Computed values

The reaction O-H* + MoO2Cl2 → O-MoO2Cl* + HCl at a full inhibitor layer of bis(dimethylamino)dimethylsilane (bound by SiMe2(NMe2)2 + H* → SiC4H12N* + C2H7N; 2.0 per nm²) on β-Si3N4(0001) surface terminated with 6.0 OH nm⁻² and 6.0 NH nm⁻² (10 Pa gas pressure, 1.50 nm² cell) was studied in transition-state theory on rev-vdW-DF2//r²SCAN+rVV10 (remark: not checked against measurements; an unconfirmed saddle; the slab has a lower form; with estimated vibrations), where its log10 of the net turnover frequency in s⁻¹ at 250 °C, neglecting competing reactions equals -13.3, its log10 of the net turnover frequency in s⁻¹ at 400 °C, neglecting competing reactions equals -10.7 and its log10 of the net turnover frequency in s⁻¹ at 550 °C, neglecting competing reactions equals -9.0.

Within transition-state theory on optB88-vdW//r²SCAN+rVV10, the reaction AcOH → OAc* + H* (by O-H scission; AcOH = acetic acid) on bare Cu(111) (0.88 nm² cell, gas at 10 Pa) (remark: r2SCAN+rVV10 missed its lab check on sticking probabilities; assumes that the H is carried off) is found to have a log10 of the net turnover frequency in s⁻¹ at 150 °C, neglecting competing reactions of 0.3, a log10 of the net turnover frequency in s⁻¹ at 250 °C, neglecting competing reactions of 0.4, a log10 of the net turnover frequency in s⁻¹ at 350 °C, neglecting competing reactions of 0.6 and a log10 of the net turnover frequency in s⁻¹ at 450 °C, neglecting competing reactions of 0.7.

The reaction [C5H4N]* + Hf(NMe2)4 → NMe2* + [C5H4N]Hf(NMe2)3* (Hf(NMe2)4 = tetrakis(dimethylamido)hafnium) at a full inhibitor layer of pyridine (bound by pyridine → C5H4N* + ½ H2; 4.7 per nm²), less one molecule per cell, on bare tungsten(110) (10 Pa gas pressure, 1.48 nm² cell) was studied in transition-state theory on r²SCAN+rVV10 (remark: not checked against measurements; from a constrained structure, not a true saddle; the product can fall back, so it assumes a further step that takes 1 s; the true top may be higher; with estimated vibrations), where its log10 of the net turnover frequency in s⁻¹ at 150 °C, neglecting competing reactions equals -8.6, its log10 of the net turnover frequency in s⁻¹ at 250 °C, neglecting competing reactions equals -10.7 and its log10 of the net turnover frequency in s⁻¹ at 350 °C, neglecting competing reactions equals -12.1.

Within transition-state theory on HSE06-D3(BJ)//r²SCAN+rVV10, the reaction O-[C3H9Si]* + Hf(NMe2)4 → O-Hf(NMe2)3* + [C3H9Si]NMe2 (Hf(NMe2)4 = tetrakis(dimethylamido)hafnium) at a full inhibitor layer of (dimethylamino)trimethylsilane (bound by SiMe3(NMe2) + H* → SiC3H9* + C2H7N; 3.0 per nm²) on hydroxylated monoclinic ZrO2(-111) with 4.5 bridging OH nm⁻² (10 Pa gas pressure, 1.33 nm² cell) (remark: not checked against measurements; from a constrained structure, not a true saddle; the final products' energy is unknown; with estimated vibrations) is found to have a log10 of the net turnover frequency in s⁻¹ at 150 °C, neglecting competing reactions of -49.8, a log10 of the net turnover frequency in s⁻¹ at 250 °C, neglecting competing reactions of -41.9 and a log10 of the net turnover frequency in s⁻¹ at 350 °C, neglecting competing reactions of -36.5.

The reaction HfCp(OMe)3 → Hf(C5H5)(OMe)2* + OMe* (HfCp(OMe)3 = (cyclopentadienyl)trimethoxohafnium) on amorphous Ta2O5 with 4.7 OH per nm² (1.27 nm² cell, gas at 10 Pa) was studied in transition-state theory on optB88-vdW//r²SCAN+rVV10 (remark: r2SCAN+rVV10 missed its lab check on sticking probabilities; crowded by its periodic images; includes a rearrangement of the surface; one patch of a glass that a learned potential made; the product can fall back, so it assumes a further step that takes 1 s; the saddle may be that of another motion; the slab has a lower form; with estimated vibrations), where its log10 of the net turnover frequency in s⁻¹ at 150 °C, neglecting competing reactions equals 2.5, its log10 of the net turnover frequency in s⁻¹ at 250 °C, neglecting competing reactions equals 1.3, its log10 of the net turnover frequency in s⁻¹ at 350 °C, neglecting competing reactions equals -2.0 and its log10 of the net turnover frequency in s⁻¹ at 450 °C, neglecting competing reactions equals -4.4.

Within transition-state theory on HSE06-D3(BJ)//r²SCAN+rVV10, the reaction AlMe3 → AlMe2* + Me* (AlMe3 = trimethylaluminium) at a full inhibitor layer of (dimethylamino)trimethylsilane (bound by SiMe3(NMe2) + H* → SiC3H9* + C2H7N; 2.7 per nm²) on amorphous Al2O3 with 7.2 OH/nm² (10 Pa gas pressure, 1.11 nm² cell) (remark: not checked against measurements; a higher saddle may lie on the way; no saddle was found; one patch of a glass that a learned potential made; the product can fall back, so it assumes a further step that takes 1 s; the products lie above the transition state; the slab has a lower form; with estimated vibrations) is found to have a log10 of the net turnover frequency in s⁻¹ at 150 °C, neglecting competing reactions of -18.4, a log10 of the net turnover frequency in s⁻¹ at 250 °C, neglecting competing reactions of -17.9 and a log10 of the net turnover frequency in s⁻¹ at 350 °C, neglecting competing reactions of -17.5.

Within transition-state theory on HSE06-D3(BJ)//r²SCAN+rVV10, the reaction O-H* + MoO2Cl2 → O-MoO2Cl* + HCl at a full inhibitor layer of butanoic acid (bound by nPrCOOH + OH* → C4H7O2* + H2O; 3.4 per nm²) on amorphous SiO2 with 4.1 OH/nm² (10 Pa gas pressure, 1.45 nm² cell) (remark: not checked against measurements; an unconfirmed saddle; one patch of a glass that a learned potential made; the separated products may be too high; the slab has a lower form; with estimated vibrations) is found to have a log10 of the net turnover frequency in s⁻¹ at 250 °C, neglecting competing reactions of -9.1, a log10 of the net turnover frequency in s⁻¹ at 400 °C, neglecting competing reactions of -7.3 and a log10 of the net turnover frequency in s⁻¹ at 550 °C, neglecting competing reactions of -6.1.

Within transition-state theory on optB88-vdW//r²SCAN+rVV10, the reaction Ru(EtCp)(dmpd) → Ru(EtCp)* + dmpd* (Ru(EtCp)(dmpd) = (2,4-dimethylpentadienyl)(ethylcyclopentadienyl)ruthenium) at a full inhibitor layer of trimethoxy(propyl)silane (bound by Si(nPr)(OMe)3 → SiC5H13O2* + CH3O*; 1.7 per nm²) on clean TiN(100) surface (10 Pa gas pressure, 1.78 nm² cell) (remark: not checked against measurements; a structure isn't fully relaxed; from a constrained structure, not a true saddle; its electronic state is in doubt; the final products' energy is unknown; with estimated vibrations) is found to have a log10 of the net turnover frequency in s⁻¹ at 150 °C, neglecting competing reactions of -53.0, a log10 of the net turnover frequency in s⁻¹ at 250 °C, neglecting competing reactions of -43.1 and a log10 of the net turnover frequency in s⁻¹ at 350 °C, neglecting competing reactions of -36.4.

Within transition-state theory on HSE06-D3(BJ)//r²SCAN+rVV10, the reaction [C4H9S]* + Ru(EtCp)2 → EtCp* + [C4H9S]Ru(EtCp) (Ru(EtCp)2 = bis(ethylcyclopentadienyl)ruthenium) at a full inhibitor layer of butanethiol (bound by BuSH + OH* → C4H9S* + H2O; 5.2 per nm²), less one molecule per cell, on amorphous InGaZnO4 with 6.9 OH/nm² (10 Pa gas pressure, 1.16 nm² cell) (remark: not checked against measurements; a lower path may exist; from a constrained structure, not a true saddle; one patch of a glass that a learned potential made; the final products' energy is unknown; the slab has a lower form; with estimated vibrations) is found to have a log10 of the net turnover frequency in s⁻¹ at 150 °C, neglecting competing reactions of -54.2, a log10 of the net turnover frequency in s⁻¹ at 250 °C, neglecting competing reactions of -44.1 and a log10 of the net turnover frequency in s⁻¹ at 350 °C, neglecting competing reactions of -37.3.

Within transition-state theory on optB88-vdW//r²SCAN+rVV10, the reaction O-H* + Hf(NMe2)4 → O-Hf(NMe2)3* + HNMe2 (Hf(NMe2)4 = tetrakis(dimethylamido)hafnium) at a full inhibitor layer of benzenethiol (bound by PhSH + OH* → C6H5S* + H2O; 4.2 per nm²), less one molecule per cell, on amorphous HfO2 with 6.7 OH/nm² (10 Pa gas pressure, 1.19 nm² cell) (remark: not checked against measurements; a surface atom is drawn up, over an unknown barrier; from a constrained structure, not a true saddle; one patch of a glass that a learned potential made; the separated products may be too high; with estimated vibrations) is found to have a log10 of the net turnover frequency in s⁻¹ at 150 °C, neglecting competing reactions of -11.0, a log10 of the net turnover frequency in s⁻¹ at 250 °C, neglecting competing reactions of -10.0 and a log10 of the net turnover frequency in s⁻¹ at 350 °C, neglecting competing reactions of -9.2.

The reaction CF3C2H4SH → C3H4F3S* + H* (by S-H scission) on bare Ru(0001) (1.01 nm² cell, gas at 10 Pa) was studied in transition-state theory on optB88-vdW//r²SCAN+rVV10 (remark: r2SCAN+rVV10 missed its lab check on sticking probabilities; an upper limit; no saddle was found), where its log10 of the net turnover frequency in s⁻¹ at 150 °C, neglecting competing reactions equals 4.4, its log10 of the net turnover frequency in s⁻¹ at 250 °C, neglecting competing reactions equals 4.3, its log10 of the net turnover frequency in s⁻¹ at 350 °C, neglecting competing reactions equals 4.3 and its log10 of the net turnover frequency in s⁻¹ at 450 °C, neglecting competing reactions equals 4.2.

The reaction WCl5 → WCl4* + Cl* (with one of the surface's O pulled off it and onto the W, so that the unit has no bond to the surface) on Cu2O(100) surface bearing 5.6 bridging OH groups per nm², representing the native oxide of copper (10 Pa gas pressure, 1.43 nm² cell) was studied in transition-state theory on optB88-vdW//r²SCAN+rVV10 (remark: r2SCAN+rVV10 missed its lab check on sticking probabilities; a lower path may exist; a lower, reacted state exists; an electron probably moves on adsorption; includes a rearrangement of the surface; other bonds change too; the product can fall back, so it assumes a further step that takes 1 s), where its log10 of the net turnover frequency in s⁻¹ at 150 °C, neglecting competing reactions equals 4.0, its log10 of the net turnover frequency in s⁻¹ at 250 °C, neglecting competing reactions equals 3.7, its log10 of the net turnover frequency in s⁻¹ at 350 °C, neglecting competing reactions equals 3.0 and its log10 of the net turnover frequency in s⁻¹ at 450 °C, neglecting competing reactions equals 1.0.

Within transition-state theory on rev-vdW-DF2//r²SCAN+rVV10, the reaction O-H* + HfCl4 → O-HfCl3* + HCl at a full inhibitor layer of acetic acid (bound by AcOH + OH* → C2H3O2* + H2O; 3.8 per nm²), less one molecule per cell, on disordered RuO2 layer on Ru(0001), with 3.8 OH per nm² (a model of ruthenium's native oxide) (1.57 nm² cell, gas at 10 Pa) (remark: not checked against measurements; from a constrained structure, not a true saddle; its electronic state is in doubt; one patch of a glass that a learned potential made; other bonds change too; the reference layer relaxed to a lower form; the true top may be higher; with estimated vibrations) is found to have a log10 of the net turnover frequency in s⁻¹ at 150 °C, neglecting competing reactions of 4.2, a log10 of the net turnover frequency in s⁻¹ at 250 °C, neglecting competing reactions of 4.1 and a log10 of the net turnover frequency in s⁻¹ at 350 °C, neglecting competing reactions of 4.1.

Within transition-state theory on optB88-vdW//r²SCAN+rVV10, the reaction SiPh(OMe)3 → SiPh(OMe)2* + OMe* (SiPh(OMe)3 = trimethoxy(phenyl)silane) on bare molybdenum(110) (10 Pa gas pressure, 1.12 nm² cell) (remark: r2SCAN+rVV10 missed its lab check on sticking probabilities; crowded by its periodic images; the product can fall back, so it assumes a further step that takes 1 s) is found to have a log10 of the net turnover frequency in s⁻¹ at 150 °C, neglecting competing reactions of 4.3, a log10 of the net turnover frequency in s⁻¹ at 250 °C, neglecting competing reactions of 4.1, a log10 of the net turnover frequency in s⁻¹ at 350 °C, neglecting competing reactions of 3.8 and a log10 of the net turnover frequency in s⁻¹ at 450 °C, neglecting competing reactions of 3.3.

Within transition-state theory on optB88-vdW//r²SCAN+rVV10, the reaction Ru(dmbd)(CO)3 → Ru(dmbd)(CO)2* + CO (Ru(dmbd)(CO)3 = tricarbonyl(2,3-dimethylbutadiene)ruthenium) on amorphous TiO2 with 4.1 OH/nm² (10 Pa gas pressure, 1.46 nm² cell) (remark: r2SCAN+rVV10 missed its lab check on sticking probabilities; one patch of a glass that a learned potential made; with estimated vibrations) is found to have a log10 of the net turnover frequency in s⁻¹ at 150 °C, neglecting competing reactions of -8.4, a log10 of the net turnover frequency in s⁻¹ at 250 °C, neglecting competing reactions of -7.0, a log10 of the net turnover frequency in s⁻¹ at 350 °C, neglecting competing reactions of -6.1 and a log10 of the net turnover frequency in s⁻¹ at 450 °C, neglecting competing reactions of -5.4.

The reaction O-H* + Ru(EtCp)2 → O-Ru(EtCp)* + EtCpH (Ru(EtCp)2 = bis(ethylcyclopentadienyl)ruthenium) at a full inhibitor layer of (dimethylamino)trimethylsilane (bound by SiMe3(NMe2) + H* → SiC3H9* + C2H7N; 2.7 per nm²) on amorphous WO3 with 4.1 OH per nm² (a model of tungsten's native oxide) (1.46 nm² cell, gas at 10 Pa) was studied in transition-state theory on rev-vdW-DF2//r²SCAN+rVV10 (remark: not checked against measurements; a higher saddle may lie on the way; an unconfirmed saddle; one patch of a glass that a learned potential made; with estimated vibrations), where its log10 of the net turnover frequency in s⁻¹ at 150 °C, neglecting competing reactions equals -38.0, its log10 of the net turnover frequency in s⁻¹ at 250 °C, neglecting competing reactions equals -30.9 and its log10 of the net turnover frequency in s⁻¹ at 350 °C, neglecting competing reactions equals -26.1.

Within transition-state theory on optB88-vdW//r²SCAN+rVV10, the reaction EtOH → OEt* + H* (by O-H scission; EtOH = ethanol) on clean (001) surface of C54-type TiSi2 (10 Pa gas pressure, 1.57 nm² cell) (remark: r2SCAN+rVV10 missed its lab check on sticking probabilities; assumes that the H is carried off; other bonds change too; the slab has a lower form) is found to have a log10 of the net turnover frequency in s⁻¹ at 150 °C, neglecting competing reactions of 4.6, a log10 of the net turnover frequency in s⁻¹ at 250 °C, neglecting competing reactions of 4.5, a log10 of the net turnover frequency in s⁻¹ at 350 °C, neglecting competing reactions of 4.5 and a log10 of the net turnover frequency in s⁻¹ at 450 °C, neglecting competing reactions of 4.5.

The reaction BuPO3H2 → O2P(OH)Bu* + H* (by O-H scission, on the surface's metal atoms; BuPO3H2 = butylphosphonic acid) on bare cubic TaN(100), distorted (10 Pa gas pressure, 1.54 nm² cell) was studied in transition-state theory on rev-vdW-DF2//r²SCAN+rVV10 (remark: this method missed its lab check on sticking probabilities; a structure isn't fully relaxed; its electronic state is in doubt; the adsorbed molecule has all but reacted; the ideal slab's distortion is peculiar to this cell; with estimated vibrations), where its log10 of the net turnover frequency in s⁻¹ at 150 °C, neglecting competing reactions equals 4.1, its log10 of the net turnover frequency in s⁻¹ at 250 °C, neglecting competing reactions equals 4.3, its log10 of the net turnover frequency in s⁻¹ at 350 °C, neglecting competing reactions equals 4.3 and its log10 of the net turnover frequency in s⁻¹ at 450 °C, neglecting competing reactions equals 4.2.

The reaction HfCp2Me2 → Hf(C5H5)2Me* + Me* (HfCp2Me2 = bis(cyclopentadienyl)dimethylhafnium) on bare platinum(111) (10 Pa gas pressure, 1.07 nm² cell) was studied in transition-state theory on optB88-vdW//r²SCAN+rVV10 (remark: r2SCAN+rVV10 missed its lab check on sticking probabilities; a lower path may exist; a lower, reacted state exists; its electronic state is in doubt; with estimated vibrations), where its log10 of the net turnover frequency in s⁻¹ at 150 °C, neglecting competing reactions equals 4.1, its log10 of the net turnover frequency in s⁻¹ at 250 °C, neglecting competing reactions equals 4.1, its log10 of the net turnover frequency in s⁻¹ at 350 °C, neglecting competing reactions equals 4.1 and its log10 of the net turnover frequency in s⁻¹ at 450 °C, neglecting competing reactions equals 3.7.

The reaction Ge-H* + BCl3 → Ge-Cl* + BHCl2 on (2×1)-reconstructed Si0.5Ge0.5(100) with each dimer atom capped by one H (10 Pa gas pressure, 1.22 nm² cell) was studied in transition-state theory on optB88-vdW//r²SCAN+rVV10 (remark: r2SCAN+rVV10 missed its lab check on sticking probabilities; one random arrangement of the alloy), where its log10 of the net turnover frequency in s⁻¹ at 150 °C, neglecting competing reactions equals -0.7, its log10 of the net turnover frequency in s⁻¹ at 250 °C, neglecting competing reactions equals -0.5, its log10 of the net turnover frequency in s⁻¹ at 350 °C, neglecting competing reactions equals -0.3 and its log10 of the net turnover frequency in s⁻¹ at 450 °C, neglecting competing reactions equals -0.2.